At the r²SCAN+U level, Ba4MnSn3O12 in Im-3m, #229 shows a mean Bader effective charge Q_B of Ba of 1.58 e, a mean Bader effective charge Q_B of Mn of 2.02 e, a mean Bader effective charge Q_B of Sn of 2.58 e and a mean Bader effective charge Q_B of O of -1.34 e.